Co diffusion along the coincidence interface of Cu(111) with Al-terminated wurtzite AlN(0001), 13:9 lattice match, 13.9° rotation, strains of -2.2% and -2.2% in AlN | RPBE (remark: the same calculation in r2SCAN missed its lab check; an idealized interface) | segregation energy relative to the most stable site in bulk Cu (negative = favourable) -0.07 eV
gaseous MgH(NiPr2), name: (diisopropylamido)hydridomagnesium | G0W0@ωB97X-D3(BJ)//ωB97X-D3(BJ) (remark: not checked against measurements) | binding energy of occupied level 8 counted down from the HOMO, degenerate levels counted once 13.9 eV | binding energy of occupied level 9 counted down from the HOMO, degenerate levels counted once 14.4 eV | binding energy of occupied level 10 counted down from the HOMO, degenerate levels counted once 14.8 eV | binding energy of occupied level 11 counted down from the HOMO, degenerate levels counted once 15.3 eV | binding energy of occupied level 12 counted down from the HOMO, degenerate levels counted once 15.6 eV | binding energy of occupied level 13 counted down from the HOMO, degenerate levels counted once 16.3 eV
Si$_3$Ge (P-4m2) doped with arsenic to 3.8×10²⁰ cm⁻³ (1.04% of the silicon sites), ordered alloy host, neutral dopants in a periodic supercell, site with 2 Si and 2 Ge neighbors, lattice fixed at undoped r2SCAN values, C$_{2v}$ site, without spin-orbit coupling | LAK on r2SCAN geometries (remark: the same calculation in HSE06 missed its lab check; another form is close in energy, and other methods may prefer it) | computed bandgap shift of the undoped host with the same number of added electrons and a uniform compensating background 0.003 eV
amorphous In-Ga-Zn-O (In:Ga:Zn = 3:1:1), random O atom, non-defective | r2SCAN with half a core hole (remark: such values missed their lab check; a learned potential made the glass) | mean E$_{onset}$ at the O K edge (5 sites bonded to 2 In + 2 Zn, threshold 0.25 Mb, broadening 1 eV, calibrated to expt. ZnO peak) 531.55 eV | mean O K-edge absorption onset over the 9 sites bonded to 3 In (cross-section threshold 0.25 Mb, 1 eV broadening, calibrated to the measured ZnO peak) 531.12 eV | mean E$_{onset}$ at the O K edge (9 sites bonded to 3 In + 1 Ga, threshold 0.25 Mb, broadening 1 eV, calibrated to expt. ZnO peak) 531.86 eV | mean E$_{onset}$ at the O K edge (5 sites bonded to 3 In + 1 Zn, threshold 0.25 Mb, broadening 1 eV, calibrated to expt. ZnO peak) 531.75 eV | mean O K-edge absorption onset over the 6 sites bonded to 4 In (cross-section threshold 0.25 Mb, 1 eV broadening, calibrated to the measured ZnO peak) 531.43 eV | O K-edge XAS centroid (528–548 eV, 1 eV broadening, calibrated to the measured ZnO peak, averaged over 64 sites) 538.61 eV